Simulation summary

## TiPt2O6 in Pnnm
Boltzmann equation in r2SCAN+U results
share of the lattice thermal conductivity that is tunnelling between modes at 300 K by the Boltzmann equation in r2SCAN+U: 2.12 %
ratio of the best direction's lattice thermal conductivity to the worst's at 300 K by the Boltzmann equation in r2SCAN+U: 3.05
lattice thermal conductivity in its worst direction at 300 K by the Boltzmann equation in r2SCAN+U: 13.38 W/(m K)
mean width of the phonons, as a share of their frequency, at 300 K by the Boltzmann equation in r2SCAN+U: 1.57 %
mean lattice thermal conductivity at 300 K by the Boltzmann equation in r2SCAN+U: 23.62 W/(m K)

## Zr3N2 in Immm
r2SCAN results
formation energy: -1.60 eV per atom

## Bi2SnMg4Ca in P6_3/mmc
AMSET without the carriers' screening of phonons (r2SCAN's bands fitted to HSE06's, with spin-orbit coupling) results
share of polar phonons in the pure crystal's scattering of electrons at 900 K: 91 %
ratio of the best axis's peak power factor with electrons at 900 K by AMSET to the worst axis's at that doping: 2.4
peak power factor with electrons at 900 K by AMSET along the best axis: 48.8 μW/(cm K²)
conductivity with 10¹⁹ electrons per cm³ at 900 K by AMSET: 94 S/cm
mobility with 10¹⁹ electrons per cm³ at 900 K by AMSET: 43 cm²/(V s)

## PtZnO3 in R-3
r2SCAN results
formation energy: -1.01 eV per atom

## WTe2 in Pnma
r2SCAN results
bulk modulus: 30 GPa

## NiLuC2 in Amm2, (211) facet, spin polarisation off
r2SCAN results
surface energy: 1.86 J/m²

## VMgO3 in Cmcm
r2SCAN+U results
remark: without scattering by spins
lattice thermal conductivity along a at 600 K by the Boltzmann equation in r2SCAN+U: 5.90 W/(m K)
lattice thermal conductivity along b at 600 K by the Boltzmann equation in r2SCAN+U: 4.46 W/(m K)
lattice thermal conductivity along c at 600 K by the Boltzmann equation in r2SCAN+U: 6.54 W/(m K)
lattice thermal conductivity in its best direction at 600 K by the Boltzmann equation in r2SCAN+U: 6.54 W/(m K)
mean lattice thermal conductivity with one isotope of each element at 600 K by the Boltzmann equation in r2SCAN+U: 5.65 W/(m K)

## ZrDyNS2 in C2/m
HSE06 results
remark: 4f levels left out
calculated least direct gap: 2.37 eV

## Mo2ScB6 in R-3m
r2SCAN results
magnetic moment: 0.00 μB per atom

## TiO2-OI in Pbca
r2SCANh results
calculated band gap: 3.37 eV
experimental value: band gap = 3.1 eV (brookite)

## Te8Se in C2, temperature: 300, bands: hse06, carriers: holes, doping: 19
r2SCAN's bands fitted to HSE06's (with spin-orbit coupling) results
band gap of the bands used, in HSE06 with spin-orbit coupling: 0.75 eV

## Te7S in P3_221
r2SCAN+rVV10 results
volume: 33.5 Å³ per atom